Calculated properties

At the DFT (r2SCAN) level, a Si<sub>N</sub> center in wurtzite GaN in P6<sub>3</sub>mc shows a nearest-neighbor Si-N distance (charge state +3) of 1.79 Å and a Si dopant offset from the lattice site at q = +3 of 1.82 Å.